Computed values

* PuIr3B2 (P6/mmm, no. 191), biaxially strained by +2.4% in the (0001) plane: DFT-LDA cell volume per atom 13 Å³ per atom